{"formula": "amorphous SiO2 with 4.1 OH per nm²", "case": "band of the Si-O stretch of OH bonded to Si (mixed with the motion of the slab's own bonds; the lower in wavenumber of 2 such; one mode per cell) at the reacting site before the step O-H* + Si(nPr)Cl3 → O-Si(nPr)Cl2* + HCl, 1.5 nm² cell", "xc": "rev-vdW-DF2", "remark": "one small patch, and a learned potential made the glass", "d_avg of the bonds involved in the stretching mode [Å]": 1.649}
{"formula": "reaction Me-amd* + HI* → HMe-amd* + I* on Ru(0001)", "case": "HMe-amd: N,N'-dimethylacetamidine, Me-amd: N,N'-dimethylacetamidinate", "xc": "RPBE//rev-vdW-DF2", "activation barrier from reactants adsorbed at infinite separation [eV]": 0.55}
{"formula": "monoclinic (P21/c) ZrO₂ with La on 6.25% of cation sites and F on 3.12% of anion sites", "case": "fully relaxed Zr₃₀La₂O₆₂F₂ supercell, one special quasi-random structure", "xc": "PBEsol", "εr^S (static, mean)": 21.0, "smallest principal static relative permittivity, strain-clamped": 17.6, "intermediate principal component of the static permittivity tensor (clamped)": 21.7, "highest principal component of the static clamped-strain permittivity": 23.8}
{"formula": "the gas-phase dissociation AlMe2⁺ → AlMe + CH3⁺", "xc": "ωB97M-V//ωB97X-D3(BJ)", "remark": "not checked against measurements", "E_diss at 0 K [eV]": 5.51}
{"formula": "V_O with 2 N substituted for 2 adjacent O near the amorphous SiO₂/amorphous InGaZnO₄ interface (model 2)", "case": "at a depth of 0.4 Å in amorphous SiO₂ from interface 1", "xc": "HSE06", "remark": "one site in one model; includes a wider rearrangement of the stack; not checked against measurements", "passivation energy relative to N₂ and O₂ molecular reservoirs (negative = exothermic), EF at midgap of amorphous InGaZnO₄ [eV]": 7.71}
{"formula": "the 180° domain wall on (21-30) in wurtzite GaP", "case": "an IDB* with a kink every 2½ cells, whose step moves those kinks, at +3% biaxial strain across the polar axis", "xc": "HSE06 on r²SCAN+rVV10 geometries", "remark": "not checked against measurements", "EDW [mJ/m²]": 215.7, "Peierls energy barrier for one-step translation of the whole domain wall [mJ/m²]": 170.9}
{"formula": "amorphous InGaZnO₄ (a-InGaZnO₄)", "case": "Zn atom (bonded to 6 O; 2.58 Å from the defect) at interstitial H (charge +1; as a hydroxyl; nearest metals Zn at 2.3 Å, Zn at 2.3 Å, Zn at 2.6 Å, Zn at 2.6 Å and In at 2.8 Å)", "xc": "r²SCAN", "remark": "not checked against measurements; a learned potential made the glass; without the cell's charged background, about 0.2 eV higher per unit of positive charge; with the core hole its sign may differ", "initial-state Zn 1s core-level shift (CLS) from the mean Zn binding energy in the defect-free film [eV]": 0.06, "initial-state ΔBE(Zn 1s) vs. the same atom without the defect [eV]": 0.18}
{"formula": "non-crystalline Si₃N₄ with 4.3 surface NH₂ and 4.3 surface NH per square nanometer", "case": "Mo(CO)6 adsorbed on a full inhibitor layer of CF3COOH (bound by CF3COOH + NH2* → C2O2F3* + NH3; 3.4 per nm²), less one molecule per cell,, A = 1.16 nm² per cell", "xc": "transition-state theory on HSE06-D3(BJ)//r²SCAN+rVV10", "remark": "not checked against measurements; one patch of a glass that a learned potential made; the slab has a lower form; with estimated vibrations", "Arrhenius Ea for molecular desorption at 250 °C [eV]": 0.55, "log10 of the rate coefficient for molecular desorption in s⁻¹ at 150 °C": 9.8, "log10 of the rate coefficient for molecular desorption in s⁻¹ at 250 °C": 11.1, "log10 of the rate coefficient for molecular desorption in s⁻¹ at 350 °C": 12.0}
{"formula": "(110) MgF₂", "case": "ligand transfer F* + SiHCl(CH3)2 → Cl* + SiHF(CH3)2, which hands Cl to a top Mg atom (originally bonded to 5 F), surface area of 1.58 nm² per cell", "xc": "rev-vdW-DF2//r²SCAN+rVV10", "remark": "r2SCAN+rVV10 missed its lab check on barriers", "energy barrier from the adsorbed state [eV]": 0.83, "energy of the TS referenced to the separated reactants [eV]": -0.04, "reverse activation barrier relative to the adsorbed products [eV]": 0.36}
{"formula": "4H-carborundum", "sg": "P6₃mc, hexagonal", "case": "C vacancy next to a C vacancy (VC–VC), both defects at cubic (k) sites of the C sublattice, net magnetic moment 1 μB when the charge is +1 and 0 μB when it is 0", "xc": "HSE06 + one-dimensional multiphonon theory", "remark": "other routes probably dominate; such values missed their lab check badly, and real capture can be far faster", "direct NMP hole capture cross section, 300 K, charge state 0 [cm²]": 4.8e-21, "direct NMP hole capture cross section, 150 K, charge state 0 [cm²]": 3.5e-21, "direct NMP hole capture cross section, 450 K, charge state 0 [cm²]": 1e-20, "Cp (300 K, direct multiphonon capture, defect charge q = 0 before capture) [cm³/s]": 4.4e-14, "thermal activation energy of σp near 300 K, hole capture by the defect in charge state 0 [eV]": 0.03}
{"formula": "gaseous Si(NH2)(OMe)2", "case": "name: amidodimethoxosilicon", "xc": "ωB97X-D3(BJ)", "zero-point vibrational energy [eV]": 3.037}
{"formula": "amorphous In-Ga oxide (In:Ga = 1:2)", "case": "O atom (neighbours Ga at 1.94 Å (which has 5 O), In at 2.20 Å (5 O), In at 2.23 Å (6 O); H at 1.81 Å; 1.81 Å from the defect) with the most spin in its sphere at an O vacancy holding two H (charge +1; as two H on metals; the missing O was bonded to 1 In and 2 Ga; nearest metals Ga at 1.8 Å, In at 2.4 Å, In at 3.1 Å, Ga at 3.3 Å and Ga at 3.4 Å)", "xc": "HSE06 on r²SCAN geometries", "remark": "a learned potential made the glass; this form is never the stable one in HSE06", "local s spin magnetization inside the PAW sphere [electrons]": 0.014, "p contribution to the atom's net spin in its projector augmented-wave (PAW) sphere [electrons]": 0.359}